Simulation summary

We ran HSE06 on Ta3MoW4B4 (space group Amm2) (remark: doubtful: it includes the strain energy of another functional's geometry) and found that its energy of mixing from TaWB and MoWB in the P4/mbm structure is -8.727 meV/atom.